Computed values

According to r²SCAN+rVV10, CaMgSnS₄ (space group Pmc2₁, #26) has a magnetic moment of 0.00 μB per atom.
According to DFT-r2SCAN, Ni₂Cu₅Sn₆Bi₂ (space group P3̄m1, #164) has a formation energy of -0.01 eV per atom.
At the DFT-r2SCAN level, Ag₂Au₃Sc₅O₁₀ (space group C2/m, #12) shows a Young's modulus of 119 GPa.
At the DFT-r2SCAN level, Ni6Zn2C (space group P4/mmm) shows an energy of the cheapest swap of two unlike atoms of 0.83 eV.
According to DFT-r2SCAN, W₂Si (space group P4/mmm, #123) has a magnetic moment of 0.00 μB per atom.
According to r²SCAN+rVV10, the (0001) surface of RbY₃S₄ (space group R3̄m, #166) has a work function of 2.13 eV.
According to DFT-r2SCAN, the (11-28) surface of LuScAs2 (space group P63mc) has a surface energy of 1.19 J/m².
According to DFT-r2SCAN, CoPt₂ (space group P3̄m1, #164) has a density of 17.56 g/cm³, an energy above competing phases of 41 meV/atom, a cohesive energy of 5.48 eV/atom and a states at Fermi level of 0.84 per eV per atom.